| compound | system | theory | remark | result |
|---|---|---|---|---|
| LaF3(0001) | ligand transfer F* + Si(CH3)4 → CH3* + SiF(CH3)3, which hands CH3 to a top La atom (originally bonded to 9 F), surface unit cell of 1.33 nm² | ωB97M-V//r2SCAN+rVV10 | not checked against measurements; other bonds change too | reaction energy (from the separated reactants to the separated products) 1.35 eV; reaction energy (from the separated reactants to the adsorbed products, before desorption) 1.30 eV |
| bare W(110) | reaction Zr(NMe2)4 → Zr(NMe2)3* + NMe2* (Zr(NMe2)4 = tetrakis(dimethylamido)zirconium) at a full inhibitor layer of butanethiol (bound by BuSH → C4H9* + S* + ½ H2; 2.7 per nm²), 1.48 nm² cell | rev-vdW-DF2//r2SCAN+rVV10 | not checked against measurements; the inhibitors move aside, over an unknown barrier | reaction energy (from the separated reactants to the adsorbed products) -0.33 eV |
| bare Ru(0001) | reaction RuO4 → RuO3* + O* at a full inhibitor layer of acetic acid (bound by AcOH → C2H3O2* + ½ H2; 7.6 per nm²), 1.57 nm² cell | rev-vdW-DF2//r2SCAN+rVV10 | not checked against measurements; the inhibitors move aside, over an unknown barrier | reaction energy (from the separated reactants to the adsorbed products) 0.69 eV |
| SiCl2N(C(CH3)(NCH(CH3)2))(CH(CH3)2)* → SiClN(C(CH3)(NCH(CH3)2))(CH(CH3)2)* + Cl* on the Ni/Si-terminated NiSi(111) surface | - | r2SCAN+rVV10//rev-vdW-DF2 | not checked against measurements; the surface itself rearranges | reaction energy (each species adsorbed separately) -0.86 eV |
| amorphous SiO2 with 4.1 OH per nm² | reaction Mo(CO)6 → Mo(CO)5* + CO, 1.45 nm² cell | optB88-vdW//r2SCAN+rVV10 | not checked against measurements; one patch of a glass that a learned potential made; the slab has a lower form | reaction energy (from the separated reactants to the adsorbed products) -0.08 eV; reaction energy (from the separated reactants to the separated products) 0.06 eV; desorption energy of the gaseous product 0.14 eV |
| amorphous Al2O3 with 7.2 OH/nm² | reaction O-[C4H12NSi]* + MoF6 → O-MoF5* + [C4H12NSi]F at a full inhibitor layer of bis(dimethylamino)dimethylsilane (bound by SiMe2(NMe2)2 + H* → SiC4H12N* + C2H7N; 1.8 per nm²), 1.11 nm² surface unit cell | optB88-vdW//r2SCAN+rVV10 | not checked against measurements; one patch of a glass that a learned potential made; the slab has a lower form | reaction energy (from the separated reactants to the adsorbed products) -1.44 eV; reaction energy (from the separated reactants to the separated products) -0.53 eV |
| breakup of surface-bound SiCl2F2 into surface-bound SiClF2 and Cl fragments on (021)-oriented, Si-terminated C49 TiSi2 (crystal axes chosen so that a < c < b) | - | RPBE//rev-vdW-DF2 | not checked against measurements | reaction energy (each species adsorbed separately) -0.63 eV |
| reaction Co(Cp)* + O* → Co* + cyclo[CH(O)CHCHCHCH]* on Co(0001) | - | rev-vdW-DF2 | this method puts whole depositions too far uphill | reaction energy (each species adsorbed separately) 1.25 eV |
| *CH3CHCH → *CH3CHC + *H on theta-CuAl2(001) (Al-terminated) | - | optB88-vdW//rev-vdW-DF2 | not checked against measurements | reaction energy (each species adsorbed separately) 0.72 eV |
| dimerized Si(100)-(2×1) surface saturated with one H atom per dimer atom | reaction [C4H9O3P]H* + HfCl4 → [C4H9O3P]HfCl3* + HCl at a full inhibitor layer of butylphosphonic acid (bound by BuPO3H2 + H* → PC4H10O3* + H2; 5.1 per nm²), less one molecule per cell,, 1.18 nm² surface unit cell | HSE06-D3(BJ)//r2SCAN+rVV10 | not checked against measurements | reaction energy (from the separated reactants to the separated products) 0.34 eV |
| the reaction CH3C(C)CH2* → CH3C(C)CH* + H* on Al/Co-terminated CoAl(110) | - | r2SCAN+rVV10//rev-vdW-DF2 | not checked against measurements; the slab's lower magnetic state isn't used | reaction energy (each species adsorbed separately) -0.06 eV |
| amorphous phase of TiSi2O6 | reaction Ti-O + H2O → Ti-OH + H-O of one molecule with one Ti-O bond, for cleavage of one 1.75 Å bond selected for a low transition-state energy, where the attacked Ti has 4 O neighbors and the departing O has 2 Ti neighbors, with an Ti–O–Ti angle of 99° | PBE0-D3(BJ) on r2SCAN+rVV10 geometries | the same calculation in r2SCAN+rVV10 missed its lab check on reaction energies; a learned potential made the glass; other bonds change too; the search is unsure in glasses with a metal; the attacked bond doesn't fully break; counted from a lower form of the glass | reaction energy (from the free gas and the empty glass, negative if favourable) -1.12 eV |